Calculated properties

GeAs2S2Te2 (R3m); vdW-DF3-opt1; energy of formation -0.11 eV/atom
MgCdSeS (Cc); DFT (PBEsol); hole mass (harmonic mean over directions) 0.426 m_e; shear modulus (Hill average) 16.36 GPa; Young's modulus (Hill average) 44.58 GPa; highest zone-centre vibration of the computed cell 342.5 cm⁻¹; Poisson's ratio (Hill average) 0.363; longitudinal speed of sound in a polycrystal 4.318 km/s
InAlP2 (P3m1); DFT (PBEsol); lowest optical phonon at the zone centre (negative if imaginary) 71.94 cm⁻¹; mean lattice thermal conductivity at 300 K 36.91 W/(m K); lattice thermal conductivity across the c axis at 300 K 41.64 W/(m K); lattice thermal conductivity along the c axis at 300 K 27.45 W/(m K); mean lattice thermal conductivity at 300 K with a single isotope of each element 37.03 W/(m K)
Ba2Ca2SiGeO8 (Pm); GAM; mean electron mass 0.49 m_e
ScZrZnCd (I4/mmm); r2SCAN+SOC; volume 20.1 Å³/atom
Cs3KAu2P2 (Pm); SOGGA11 (remark: doubtful); mean electronic relative permittivity 6.389; long-wavelength refractive index (mean over directions) 2.528
VNbW2C2 (Pm); SevenNet-0 (machine-learned potential); volume 12.7 Å³/atom
AgLu2AsSe2 (I-4m2); DFT (r2SCAN); hole mass (harmonic mean over directions) 0.864 m_e